cubic Y2O3 [Ia-3], Bi on Y's site, charge -2, on the Y site with 6 O at 2.25 to 2.33 Å by r2SCAN meta-GGA (remark: such values missed their lab check, which had only other elements) -> initial-state Y 3d core-level binding-energy shift relative to the perfect crystal (single atom 3.4 Å from the defect center, lower value of the 2 inequivalent sites at that distance) -0.57 eV, Y 3d BE(defective) − BE(pristine), initial state only, 2-atom mean for the higher-valued of 2 kinds of site at 3.4 Å from the defect centre -0.47 eV, Y 3d XPS binding energy shift from the pristine host (initial-state approximation, one atom 3.5 Å away from the defect center) -0.53 eV, initial-state Y 3d core-level binding-energy shift relative to the perfect crystal, averaged over 2 atoms 3.6 Å from the defect center -0.56 eV, Y 3d XPS binding energy shift from the pristine host (initial-state approximation, one atom 3.7 Å away from the defect center) -0.74 eV, Y 3d XPS binding energy shift from the pristine host (initial-state approximation, one atom 4.0 Å away from the defect center) -0.63 eV
SiO2/Si(110) interface, Si atom (bonded to 1 H at 1.60 Å, 1 O at 1.61 Å and 2 Si at 2.34 to 2.38 Å; bonded to the added H; 1.0 Å into the Si from the interface) at interstitial H (charge +1; 1.3 Å into the Si from the interface) in a stack by r²SCAN ΔSCF on HSE06 geometries (remark: atoms' shifts narrowly missed their lab check; one small model of the interface; a final state kept from drawing electrons into an empty level; the frozen core made Si's shifts 12% too large in test molecules) -> ΔBE (Si 2p, same atom, with defect minus without) 1.26 eV